DFT results

Compound  Space group  Theory  Plasma frequency of the conduction electrons [eV]
barium germanide (BaGe)  Cmcm, #63  r2SCAN, from the optical spectrum  1.84